gas-phase dissociative ionization e⁻ + W(CO)5(CNMe) → W(CO)5⁺ + CNMe + 2 e⁻, CNMe: methyl isocyanide by PBE0-D3(BJ)//ωB97X-D3(BJ) (remark: not checked against measurements) => thermochemical threshold at 0 K 10.62 eV
the gas-phase reaction Al(hfac)Cl2 → Al(CF3C(O)CHCO)Cl2 + CF3, hfac: hexafluoroacetylacetonate by r²SCAN-D4//PBE0-D3(BJ) (remark: not checked against measurements) => Δ_rH(298 K) 365.2 kJ mol⁻¹
intermediate in the gas-phase formation of TaHBr4 and BH2Br from TaBr5 and BH3 via ligand exchange, S = 0, new bonds formed and old bonds not yet broken by PW6B95-D3(BJ)//ωB97X-D3(BJ) (remark: not checked against measurements) => 298 K enthalpy referenced to the isolated reactants -84.8 kJ mol⁻¹
amorphous Al2O3 with 7.2 OH per nm², reaction O-[C3H9Si]* + Ru(EtCp)2 → O-Ru(EtCp)* + [C3H9Si]EtCp (Ru(EtCp)2 = bis(ethylcyclopentadienyl)ruthenium) at a full inhibitor layer of (dimethylamino)trimethylsilane (bound by SiMe3(NMe2) + H* → SiC3H9* + C2H7N; 2.7 per nm²), 1.11 nm² cell by optB88-vdW//r²SCAN+rVV10 (remark: not checked against measurements; a higher saddle may lie on the way; from a constrained structure, not a true saddle; one patch of a glass that a learned potential made; the slab has a lower form) => apparent barrier (transition state vs. separated reactants) 3.15 eV, activation barrier from the adsorbed state 4.20 eV
aqueous conversion of [VO2(H2O)4]⁺ (distorted octahedral, singlet) to [VO2(H2O)3]⁺ (trigonal bipyramidal, singlet), balanced with H2O(l) by PBE0-D3(BJ)/SMD//B3LYP-D4 with no outer waters (remark: not checked against measurements) => ΔG⦵ at 25 °C -1.0 kJ mol⁻¹
clean rutile TiO2(110) surface, etch step CCl4(g) → CCl2 (on 1 O) + 2 Cl (each on 1 Ti) (CCl4 breaking its C-Cl bond), cell area 1.15 nm² by r²SCAN+rVV10 (remark: sensitive to the slab's thickness) => zero-point energy change upon adsorption prior to reaction 0.02 eV, zero-point vibrational energy correction to the reaction energy, separated reactants to product 0.05 eV
amorphous ternary oxide containing indium and gallium in a mole ratio of 1 to 2, Ga atom (bonded to 5 O; 3.39 Å from the defect) at interstitial H (charge -1; as a hydroxyl; nearest metals In at 2.6 Å, In at 2.8 Å, Ga at 2.9 Å, Ga at 3.0 Å and Ga at 3.4 Å) by r2SCAN (remark: such values missed their lab check; a learned potential made the glass; metals trap two of the electrons, and in HSE06 such forms are almost never as stable as charge +1; the sign means little, as η is near 1) => C_Q(⁷¹Ga) 13.1 MHz, electric field gradient asymmetry parameter 0.94
Ag (metallic silver) (Fm-3m, No. 225) by PBEsol + non-self-consistent spin-orbit coupling on rescaled r²SCAN geometries (remark: not checked against measurements) => ballistic conductance per cross-sectional area of the bulk crystal for [111] transport at 300 K 0.880 ×10¹⁵ S/m²
gaseous SbF2Cl, name: chlorodifluoroantimony by ωB97M-V without VV10//ωB97X-D3(BJ) (remark: not checked against measurements) => isotropic static electronic polarizability 7.73 Å^3
the gas-phase dissociative electron attachment e⁻ + RhCp(CO)(CNMe) → Rh(CO)(CNMe) + Cp⁻, CNMe: methyl isocyanide by r²SCAN-D4//ωB97X-D3(BJ) (remark: not checked against measurements) => thermochemical threshold at 0 K 1.96 eV
CoSi (P213), randomly placed interstitial C atoms, 3.1 per 100 lattice sites by r²SCAN on PBEsol geometries (remark: the interstitials may not be on their most stable site) => density of states at the Fermi level 0.26 states/(eV atom)
Zr2Cd (I4/mmm), r2SCAN structure by r²SCAN+SOC + Boltzmann transport with a constant relaxation time (remark: the same calculation in r2SCAN missed its lab check on Hall coefficients for a constant mean free path; a component's sign depends on the scattering that is assumed) => initial slope dρ_H/dB of the ordinary Hall resistivity for B ∥ a at 295 K (negative if electron-like) 6.78 ×10⁻¹⁰ m³/C, ordinary weak-field Hall coefficient at 295 K with the field along the c axis (negative for electron-like carriers) -0.876 ×10⁻¹⁰ m³/C, direction-averaged ordinary low-field Hall coefficient R_H at 295 K (negative for electrons) 4.23 ×10⁻¹⁰ m³/C
amorphous InGaZnO4 with 6.9 OH per nm², butanethiol adsorbed, 1.16 nm² cell by r²SCAN+rVV10 (remark: one patch of a glass that a learned potential made; the slab has a lower form) => shortest distance from the molecule's S to the surface's Ga 2.69 angstrom, shortest distance from the molecule's H to the surface's O 1.97 angstrom, total Bader charge of the adsorbed molecule 0.09 e
NO_ads → N_ads + O_ads on the (110) surface of tungsten by RPBE//rev-vdW-DF2 (remark: the saddle has no imaginary mode on a rigid slab; the saddle is mainly another motion than the bond's breaking) => reaction barrier measured from the adsorbed reactant 0.02 eV
Si3N4 (amorphous, 4.3 NH2 + 4.3 NH per nm²), surface N atom (bonded to 2 H and Si, and to Si of the adsorbate; 0.9 Å below the adsorbate-free surface's top heavy atom) beside intact adsorbed SiH2Cl2, surface concentration Γ = 0.86 nm⁻² by r²SCAN on r²SCAN+rVV10 geometries (remark: one small patch, and a learned potential made the glass; the surface is metastable, as it has a lower form) => Bader charge on N in the ground state -1.66 e, Bader charge on core-ionised N, counting the hole's positive charge -1.50 e
Al–CH3CH(CH2)CH3 bond cleavage in Al(CH3CH(CH2)CH3)* to give Al* + CH3CH(CH2)CH3* on the Al-terminated (110) surface of Al3Ta by harmonic transition-state theory on r²SCAN+rVV10//rev-vdW-DF2 (remark: the same calculation in rev-vdW-DF2 missed its lab check on barriers) => decadic logarithm of the forward rate coefficient in s⁻¹ at 200 °C 5.4, decadic logarithm of the forward rate coefficient in s⁻¹ at 300 °C 6.6, decadic logarithm of the forward rate coefficient in s⁻¹ at 400 °C 7.5, log10 of the reverse rate coefficient in s⁻¹ per surface site at 300 °C, for unit coverages of the reacting species 7.0
the reaction Al(CH3CH(CH2)CH3)3Cl* → Al(CH3CH(CH2)CH3)2Cl* + CH3CH(CH2)CH3* on Al-terminated RuAl(100) by r²SCAN+rVV10//rev-vdW-DF2 (remark: this method puts whole depositions too far uphill) => ΔE_r (each adsorbed species calculated separately) -0.44 eV
N dangling bond (backed by three Al) with O in place of the N near the interface of Al2O3 on Al0.25Ga0.75N(0001), Al2O3/Al0.25Ga0.75N interface 2, nitrogen-polar (000-1) orientation of the Al0.25Ga0.75N, 1.3 Å into the Al0.25Ga0.75N by r2SCAN (remark: one site in one model; the same calculation in HSE06 missed its lab check) => trap energy E_T − E_V for the +1/0 transition, with respect to the Al0.25Ga0.75N valence band 0.17 eV
electron-induced heterolysis MoOCl(NH2) → MoOCl⁺ + NH2⁻ in the gas phase by ωB97M-V//ωB97X-D3(BJ) (remark: not checked against measurements; a ground state's spin is unsure) => thermochemical threshold at 0 K 11.32 eV
dissociation of gaseous BH(OH) into BH and OH by B2GP-PLYP-D3(BJ)//ωB97X-D3(BJ) (remark: not checked against measurements) => BDE(0 K) 5.67 eV
reaction AlH(CH3)2Cl* + RhCl2* → Al(CH3)2Cl* + RhHCl2* on the Al/Rh-terminated RhAl(110) surface by rev-vdW-DF2 (remark: this method puts whole depositions too far uphill; a bond is so stretched that an adsorbate may be little more than its pieces) => ΔE_r (each adsorbed species calculated separately) 0.30 eV
monolayer SnSe in the SnS structure, biaxial strain ε = -2%, relaxation started from a polar configuration by r2SCAN (remark: not checked against measurements) => lattice constant along the armchair direction 4.516 angstrom, zigzag lattice parameter a_zz 4.075 angstrom, out-of-plane distance Δz between the two surface atomic planes 2.99 angstrom, off-centre shift of the cations in the armchair direction 0.376 angstrom, in-plane 2D electric polarization 331 pC/m, effective charge per metal atom averaged over the polar displacement 5.1 e
wurtzite Al0.67Sc0.33N containing 4.17 at.% boron relative to total cations, zero stress, one Al30Sc16B2N48 special quasirandom structure (SQS), single-domain by r²SCAN+rVV10 (remark: this method missed its lab check) => d33 piezoelectric coefficient 25.6 pm/V, d31 piezoelectric coefficient -9.3 pm/V, d15 piezoelectric coefficient -2.2 pm/V, film piezoelectric modulus d33,f under substrate clamping, along c 13.70 pm/V
Cl/Si(100)-(2×1) with Cl-Si-Si-Cl dimers, etch step (*Si)2(*SiCl)Si• + CCl4(g) → (*Si)2(*SiCl)SiCl + CCl3(g) (the dangling bond taking Cl from CCl4), in-plane cell area of 1.18 nm² by HSE06-D3(BJ)//r²SCAN+rVV10 (remark: not checked against measurements) => reaction energy from separated reactants to separated products -1.36 eV, adsorbed product complex energy with respect to the isolated reactants -1.63 eV, E_des of the gaseous product 0.27 eV
thermal ALD of RuSi on Ru/Si-terminated CsCl-type RuSi(110) from Ru(acac)2(CO)2, then SiH3Cl, doses: 10 Pa for 2 s then 100 Pa for 10 s, with 5 s purges, acac: acetylacetonate by a mean-field microkinetic model on r²SCAN+rVV10//rev-vdW-DF2 (worse than guessing on published processes) (remark: this model missed its lab check; the model has no sink for the precursor's carbon, so any that stays limits growth; saturation is unsure, as dense layers rebuild the surface; no growth of RuSi, with solid C favoured; that may be false, as this functional puts deposition too far uphill) => net Ru atom uptake per ALD cycle at 200 °C 0.00 atoms/nm², net Si atom uptake per ALD cycle at 200 °C 0.00 atoms/nm², net Ru atom uptake per ALD cycle at 300 °C 0.00 atoms/nm², net Si atom uptake per ALD cycle at 300 °C 0.00 atoms/nm²
bare Ru(0001), reaction Ru(EtCp)2 → C14H17Ru* + H* (by C-H scission; Ru(EtCp)2 = bis(ethylcyclopentadienyl)ruthenium) at a full inhibitor layer of 1,2,4-triazole (bound by triazole → C2H3N3*; 3.8 per nm²), 1.57 nm² cell by optB88-vdW//r²SCAN+rVV10 (remark: not checked against measurements; an unconfirmed saddle; the inhibitors move aside, over an unknown barrier) => apparent barrier (transition state vs. separated reactants) 0.26 eV, activation barrier from the adsorbed state 1.22 eV, TS energy on the inhibited surface relative to that on the uninhibited surface, each at its best site 1.93 eV
the reaction Ta(NH)F3* + H* → Ta(NH)F2* + HF* on N-terminated ε-TaN(10-11) by harmonic transition-state theory on optB88-vdW//rev-vdW-DF2 (remark: the same calculation in rev-vdW-DF2 missed its lab check on barriers; only an estimate, as no saddle converged; a reactant or product has no intact minimum) => log10(k_f/s⁻¹) at 200 °C, per site at unit coverages -17.0, log10(k_f/s⁻¹) at 300 °C, per site at unit coverages -11.6, log10(k_f/s⁻¹) at 400 °C, per site at unit coverages -7.8
reorganized amorphous SiO2 surface with OH termination after HCl adsorption to a coverage of 5.5 nm⁻², removal of one surface atom as H2O(g), cell area 1.45 nm² by rev-vdW-DF2//r²SCAN+rVV10 (remark: not checked against measurements; a rebuilt layer, which a real surface needn't reach; an upper bound; one patch of a glass that a learned potential made) => lowest-energy removal cost among the sites examined, any ligands taken off the surface 0.81 eV
OH-terminated amorphous HfO2 (6.7 OH nm⁻²), reaction O-H* + Hf(OtBu)4 → O-Hf(OtBu)3* + tBuOH (Hf(OtBu)4 = tetrakis(tert-butoxo)hafnium) at a full inhibitor layer of trimethoxy(propyl)silane (bound by Si(nPr)(OMe)3 + H* → SiC5H13O2* + CH4O; 2.5 per nm²), less one molecule per cell,, supercell area of 1.19 nm² by r²SCAN+rVV10 (remark: not checked against measurements; one patch of a glass that a learned potential made) => ΔE, separated reactants → adsorbed products -0.51 eV, reaction energy from the separated reactants to the separated products 0.11 eV
the gas-phase reaction TiI4 + H2 → TiHI3 + HI by r²SCAN-D4//PBE0-D3(BJ) (remark: not checked against measurements) => ΔH_rxn at 298 K 176.4 kJ mol⁻¹
MoCl⁺ + NH2 + 2e⁻ channel in electron ionization of gas-phase MoCl(NH2) by PBE0-D3(BJ)//ωB97X-D3(BJ) (remark: not checked against measurements) => thermochemical threshold at 0 K 11.45 eV
F on O's site in amorphous Ga-Zn oxide (Ga:Zn = 5:1), at an O site originally bonded to Ga at 1.84 Å, Ga at 1.92 Å, Ga at 1.96 Å, Fermi level at the conduction band minimum, against ½F2 and ½O2 by HSE06 (relaxed in HSE06) (remark: a learned potential made the glass; not checked against measurements; one site in one model) => ΔE_f (charge +1) 0.14 eV, ΔE_f (charge -1) 0.97 eV